Task: estimate the a calculation of effective masses (r2SCAN on HSE06+D3's structure, without spin-orbit coupling) result for WMoTe4 (P-6m2).
Answer: smallest principal effective mass of holes 1.05 mₑ, hole effective mass in the heaviest direction 3.16 mₑ, separation ΔE between the top valence band and the next lower band at the hole band edge 0.34 eV, minimum energy separation to the next conduction band for states near the CBM 0.55 eV and minimum VB1–VB2 splitting over states near the VBM 0.01 eV

Task: estimate the a calculation of effective masses (r2SCAN on HSE06's structure, without spin-orbit coupling) result for Al4P2S3 (Cmc21).
Answer: smallest principal effective mass of holes 3.02 mₑ, hole effective mass in the heaviest direction 18.23 mₑ, separation ΔE between the top valence band and the next lower band at the hole band edge 0.06 eV, minimum energy separation to the next conduction band for states near the CBM 0.17 eV, minimum VB1–VB2 splitting over states near the VBM 0.00 eV and absolute CBM offset between spin channels 0.00 eV

Task: estimate the a calculation of effective masses (r2SCAN on HSE06's structure, without spin-orbit coupling) result for YSnSbO6 (P312).
Answer: smallest principal effective mass of holes 3.31 mₑ, hole effective mass in the heaviest direction 9.17 mₑ, separation ΔE between the top valence band and the next lower band at the hole band edge 0.34 eV, minimum energy separation to the next conduction band for states near the CBM 2.97 eV and minimum VB1–VB2 splitting over states near the VBM 0.00 eV

Task: estimate the a calculation of effective masses (r2SCAN on HSE06+D3's structure, without spin-orbit coupling) result for Cu3Ga7S12 (P-4).
Answer: smallest principal effective mass of holes 0.83 mₑ, separation ΔE between the top valence band and the next lower band at the hole band edge 0.01 eV, minimum energy separation to the next conduction band for states near the CBM 0.68 eV, minimum VB1–VB2 splitting over states near the VBM 0.01 eV, absolute CBM offset between spin channels 0.00 eV and depth of the highest opposite-spin valence state below the valence band maximum 0.00 eV

Q: What does r²SCAN give for Zn2P2S6 (C2/m)?
A: The smallest principal effective mass of holes is 0.53 mₑ, the hole effective mass in the heaviest direction is 5.03 mₑ, the separation ΔE between the top valence band and the next lower band at the hole band edge is 0.71 eV, the minimum energy separation to the next conduction band for states near the CBM is 1.06 eV and the minimum same-k energy spacing between the topmost valence band and the next near the valence band maximum in r²SCAN is 0.39 eV.

Q: What does a calculation of effective masses (r2SCAN on HSE06+D3's structure, without spin-orbit coupling) give for CdIn2Se4 (cadmium indium selenide) (R-3m)?
A: The smallest principal effective mass of holes is 0.63 mₑ, the hole effective mass in the heaviest direction is 25.88 mₑ, the separation ΔE between the top valence band and the next lower band at the hole band edge is 1.04 eV, the minimum energy separation to the next conduction band for states near the CBM is 1.32 eV and the minimum VB1–VB2 splitting over states near the VBM is 0.00 eV.

Q: What does a calculation of effective masses (r2SCAN on HSE06's structure, without spin-orbit coupling) give for GaAl2N3 (Cmc21)?
A: The smallest principal effective mass of holes is 0.51 mₑ, the hole effective mass in the heaviest direction is 2.99 mₑ, the separation ΔE between the top valence band and the next lower band at the hole band edge is 0.10 eV, the minimum energy separation to the next conduction band for states near the CBM is 1.64 eV and the minimum VB1–VB2 splitting over states near the VBM is 0.03 eV.

Task: estimate the a calculation of effective masses (r2SCAN on HSE06's structure, without spin-orbit coupling) result for YBi(AsO4)2 (I-4m2).
Answer: smallest principal effective mass of holes 0.52 mₑ, hole effective mass in the heaviest direction 9.61 mₑ, separation ΔE between the top valence band and the next lower band at the hole band edge 1.24 eV, minimum energy separation to the next conduction band for states near the CBM 1.57 eV and minimum VB1–VB2 splitting over states near the VBM 1.10 eV

Q: What does a calculation of effective masses (r2SCAN on HSE06's structure, without spin-orbit coupling) give for BaSrBiTaO6 (P21)?
A: The smallest principal effective mass of holes is 0.68 mₑ, the hole effective mass in the heaviest direction is 1.40 mₑ, the separation ΔE between the top valence band and the next lower band at the hole band edge is 0.00 eV, the minimum energy separation to the next conduction band for states near the CBM is 0.16 eV, the minimum VB1–VB2 splitting over states near the VBM is 0.00 eV and the absolute CBM offset between spin channels is 0.00 eV.

Q: What does a calculation of effective masses (r2SCAN on HSE06's structure, without spin-orbit coupling) give for Rb2Sn2O3 (R-3m)?
A: The smallest principal effective mass of holes is 0.25 mₑ, the hole effective mass in the heaviest direction is 0.37 mₑ, the separation ΔE between the top valence band and the next lower band at the hole band edge is 2.34 eV, the minimum energy separation to the next conduction band for states near the CBM is 0.00 eV and the minimum VB1–VB2 splitting over states near the VBM is 2.24 eV.

Q: What does a calculation of effective masses (r2SCAN on HSE06+D3's structure, without spin-orbit coupling) give for LuOI (P4/nmm)?
A: The smallest principal effective mass of holes is 0.46 mₑ, the hole effective mass in the heaviest direction is 3.07 mₑ, the separation ΔE between the top valence band and the next lower band at the hole band edge is 0.34 eV, the minimum energy separation to the next conduction band for states near the CBM is 0.00 eV and the minimum VB1–VB2 splitting over states near the VBM is 0.00 eV.

Task: estimate the a calculation of effective masses (r2SCAN on HSE06's structure, without spin-orbit coupling) result for LiNbO3-type ZnGeO3 (R3c).
Answer: smallest principal effective mass of holes 2.54 mₑ, hole effective mass in the heaviest direction 4.39 mₑ, separation ΔE between the top valence band and the next lower band at the hole band edge 0.00 eV, minimum energy separation to the next conduction band for states near the CBM 3.60 eV and minimum VB1–VB2 splitting over states near the VBM 0.00 eV

Task: estimate the a calculation of effective masses (r2SCAN on HSE06's structure, without spin-orbit coupling) result for CaGeO3 (calcium metagermanate) (R-3c).
Answer: smallest principal effective mass of holes 1.61 mₑ, hole effective mass in the heaviest direction 1.95 mₑ, separation ΔE between the top valence band and the next lower band at the hole band edge 0.92 eV, minimum energy separation to the next conduction band for states near the CBM 3.98 eV and minimum VB1–VB2 splitting over states near the VBM 0.52 eV

Task: estimate the a calculation of effective masses (r2SCAN on HSE06's structure, without spin-orbit coupling) result for CuGe2P3 (Cc).
Answer: smallest principal effective mass of holes 0.10 mₑ, hole effective mass in the heaviest direction 1.21 mₑ, separation ΔE between the top valence band and the next lower band at the hole band edge 0.26 eV, minimum energy separation to the next conduction band for states near the CBM 0.50 eV, minimum VB1–VB2 splitting over states near the VBM 0.17 eV and absolute CBM offset between spin channels 0.00 eV
In the lab, CuGe2P3 (F-43m) shows a hole mass of 0.56 m_e (optical effective mass, p-type, Hall and infrared reflectivity).

Task: estimate the a calculation of effective masses (r2SCAN on HSE06's structure, without spin-orbit coupling) result for NaGe2N3 (Cmc21).
Answer: smallest principal effective mass of holes 1.73 mₑ, hole effective mass in the heaviest direction 6.04 mₑ, separation ΔE between the top valence band and the next lower band at the hole band edge 0.06 eV, minimum energy separation to the next conduction band for states near the CBM 1.81 eV and minimum VB1–VB2 splitting over states near the VBM 0.00 eV

Q: What does a calculation of effective masses (r2SCAN on HSE06's structure, without spin-orbit coupling) give for ZnCN2 (zinc cyanamide) (R3m)?
A: The smallest principal effective mass of holes is 1.26 mₑ, the hole effective mass in the heaviest direction is 1.30 mₑ, the separation ΔE between the top valence band and the next lower band at the hole band edge is 0.00 eV, the minimum vertical separation between the two lowest conduction bands near the CBM (r2SCAN) is 4.45 eV and the minimum VB1–VB2 splitting over states near the VBM is 0.00 eV.

Q: What does a calculation of effective masses (r2SCAN on HSE06's structure, without spin-orbit coupling) give for Rb2Al2Sb2O7 (P-3m1)?
A: The smallest principal effective mass of holes is 3.45 mₑ, the hole effective mass in the heaviest direction is 7.23 mₑ, the separation ΔE between the top valence band and the next lower band at the hole band edge is 0.43 eV, the minimum energy separation to the next conduction band for states near the CBM is 1.23 eV and the minimum VB1–VB2 splitting over states near the VBM is 0.03 eV.

Task: estimate the r2SCAN+D4 result for Zr2N2IBr (Pmm2).
Answer: smallest principal effective mass of holes 0.20 mₑ, hole effective mass in the heaviest direction 26.06 mₑ, separation ΔE between the top valence band and the next lower band at the hole band edge 0.28 eV and hole effective mass averaged in the layer plane 0.39 mₑ

Task: estimate the a calculation of effective masses (r2SCAN on HSE06+D3's structure, without spin-orbit coupling) result for SnICl (Pnma).
Answer: smallest principal effective mass of holes 0.67 mₑ, hole effective mass in the heaviest direction 1.10 mₑ, separation ΔE between the top valence band and the next lower band at the hole band edge 0.00 eV, minimum energy separation to the next conduction band for states near the CBM 0.00 eV, minimum VB1–VB2 splitting over states near the VBM 0.00 eV and larger of mean me* and mean mh* at the r²SCAN level 0.78 mₑ

Q: What does a calculation of effective masses (r2SCAN on HSE06's structure, without spin-orbit coupling) give for PbLaSbO6 (P312)?
A: The smallest principal effective mass of holes is 4.00 mₑ, the hole effective mass in the heaviest direction is 5.36 mₑ, the separation ΔE between the top valence band and the next lower band at the hole band edge is 0.12 eV, the minimum energy separation to the next conduction band for states near the CBM is 2.26 eV and the minimum VB1–VB2 splitting over states near the VBM is 0.00 eV.

Q: What does a calculation of effective masses (r2SCAN on HSE06+D3's structure, without spin-orbit coupling) give for GaSeBr (Pca21)?
A: The smallest principal effective mass of holes is 0.95 mₑ, the hole effective mass in the heaviest direction is 3.20 mₑ, the separation ΔE between the top valence band and the next lower band at the hole band edge is 0.03 eV, the minimum energy separation to the next conduction band for states near the CBM is 0.35 eV and the minimum VB1–VB2 splitting over states near the VBM is 0.00 eV.

Q: What does a calculation of effective masses (r2SCAN on HSE06's structure, without spin-orbit coupling) give for Na4CdAs2 (R-3m)?
A: The smallest principal effective mass of holes is 1.15 mₑ, the hole effective mass in the heaviest direction is 1.67 mₑ, the separation ΔE between the top valence band and the next lower band at the hole band edge is 0.00 eV, the minimum energy separation to the next conduction band for states near the CBM is 2.29 eV, the minimum VB1–VB2 splitting over states near the VBM is 0.00 eV and the larger of mean me* and mean mh* at the r²SCAN level is 1.28 mₑ.

Task: estimate the a calculation of effective masses (r2SCAN on HSE06's structure, without spin-orbit coupling) result for spinel cadmium aluminate (Fd-3m).
Answer: smallest principal effective mass of holes 1.53 mₑ, hole effective mass in the heaviest direction 1.53 mₑ, separation ΔE between the top valence band and the next lower band at the hole band edge 0.07 eV, minimum energy separation to the next conduction band for states near the CBM 4.02 eV and minimum VB1–VB2 splitting over states near the VBM 0.00 eV

Q: What does a calculation of effective masses (r2SCAN on HSE06's structure, without spin-orbit coupling) give for LiZn2GaO4 (Pmn21)?
A: The smallest principal effective mass of holes is 1.31 mₑ, the hole effective mass in the heaviest direction is 3.49 mₑ, the separation ΔE between the top valence band and the next lower band at the hole band edge is 0.06 eV, the minimum energy separation to the next conduction band for states near the CBM is 3.83 eV and the minimum VB1–VB2 splitting over states near the VBM is 0.00 eV.